Simulation summary

With r2SCAN, we obtain for an O atom (bonded to 2 In and 1 Ga; 3.66 Å from the defect) at an O vacancy holding two H (charge +2; as one H on metal and a hydroxyl; the missing O was bonded to 3 In and 1 Zn; nearest metals Zn at 1.9 Å, In at 2.1 Å, In at 2.2 Å, Ga at 3.7 Å and In at 3.8 Å) in amorphous In-Ga-Zn oxide (In:Ga:Zn = 2:1:2) (remark: not checked against measurements; a learned potential made the glass; without the cell's charged background, about 0.2 eV higher per unit of positive charge; with the core hole its sign may differ) an O 1s XPS binding energy shift (initial-state approximation) referenced to the mean of all O sites in the defect-free film of -0.09 eV and an O 1s binding energy shift in the initial-state approximation, relative to the same atom without the defect of -0.16 eV.
Calculations on gaseous InBr3(PMe3) (name: tribromo(trimethylphosphine)indium) with G0W0@ωB97X-D3(BJ)//ωB97X-D3(BJ) (remark: not checked against measurements) yield an EB of occupied level 14 (numbered from the HOMO, degenerate levels grouped) of 23.8 eV, an EB of occupied level 15 (numbered from the HOMO, degenerate levels grouped) of 24.7 eV, an EB of occupied level 16 (numbered from the HOMO, degenerate levels grouped) of 24.9 eV and an EB of occupied level 17 (numbered from the HOMO, degenerate levels grouped) of 25.7 eV.
With HSE06 on r²SCAN+rVV10 geometries, we obtain for magnesium and tungsten co-doped o-Hf0.5Zr0.5O2 (Pbcn), dopant contents 6.25% Mg and 6.25% W of cation sites (fully relaxed Hf14Zr14Mg2W2O64 supercell, one special quasi-random structure) (remark: not checked against measurements) a relative energy with respect to the ferroelectric Pca2_1 phase of -9.1 meV per formula unit.
Calculations on a Ga atom (bonded to 4 O; 2.65 Å from the defect) at interstitial H (charge -1; as H on metal; nearest metals Zn at 1.6 Å, Ga at 1.9 Å, Ga at 2.7 Å, Zn at 2.7 Å and Zn at 3.6 Å) in non-crystalline In–Ga–Zn oxide with [In]:[Ga]:[Zn] = 1:3:2 with HSE06 on r²SCAN geometries (remark: such values missed their lab check; a learned potential made the glass; usually not the lowest form at this charge) yield a gallium-71 quadrupolar coupling C_Q of 16.6 MHz.